Calculated properties

formula & symmetry & case & theory & result \\
\hline
Ag$_{2}$Ni$_{3}$As & R$\bar{3}$m & - & r2SCAN & electronic DOS in a window of about ±0.2 eV centered on the Fermi energy 0.636 states/eV per atom; orientationally averaged unscreened plasma frequency 3.714 eV; Drude ħω_p (ab-plane component) 3.538 eV; Drude plasma energy ħω_p along the c axis 4.045 eV; ρ × λ (directional average) 12.76 10⁻¹⁶ Ω m²; ab-plane ρ × λ 12.76 10⁻¹⁶ Ω m² \\
Ta$_{2}$NbIr & Fm$\bar{3}$m & - & mBEEF & electronic DOS in a window of about ±0.2 eV centered on the Fermi energy 0.411 states/eV per atom; mean Fermi speed 3.819 10⁵ m/s \\
BCuMgRh2 & P4/mmm & on the lattice of MgRh2PtB & r2SCAN & electronic DOS in a window of about ±0.2 eV centered on the Fermi energy 0.173 states/eV per atom; orientationally averaged unscreened plasma frequency 2.314 eV; Drude ħω_p (ab-plane component) 2.370 eV; Drude plasma energy ħω_p along the c axis 2.199 eV; ρ × λ (directional average) 46.14 10⁻¹⁶ Ω m²; ab-plane ρ × λ 48.40 10⁻¹⁶ Ω m² \\
HfV$_{3}$N$_{4}$ & I4/mmm & - & r2SCAN & electronic DOS in a window of about ±0.2 eV centered on the Fermi energy 0.829 states/eV per atom \\
Y$_{3}$CuZn$_{2}$ & P$\bar{3}$m1 & keeping the Y$_{3}$AuZn$_{2}$ lattice & r²SCAN+SOC & electronic DOS in a window of about ±0.2 eV centered on the Fermi energy 0.795 states/eV per atom \\
Ta$_{5}$Pt & C2/m & biaxial ε$_{∥}$ = +1.5%, (100) plane & LDA & electronic DOS in a window of about ±0.2 eV centered on the Fermi energy 0.714 states/eV per atom \\
NbNiSn & P6$_{3}$/mmc & - & PBEsol & electronic DOS in a window of about ±0.2 eV centered on the Fermi energy 0.835 states/eV per atom; isotropic shear modulus μ (Hill approximation) 64.85 GPa; E$_{Hill}$ 173.1 GPa; elastic stiffness constant C$_{11}$ 259.6 GPa; elastic stiffness constant C$_{12}$ 163.5 GPa; elastic stiffness constant C$_{13}$ 119.1 GPa \\
Zr$_{2}$CO & R3m & - & revTPSS & electronic DOS in a window of about ±0.2 eV centered on the Fermi energy 0.163 states/eV per atom; mean Fermi speed 4.195 10⁵ m/s \\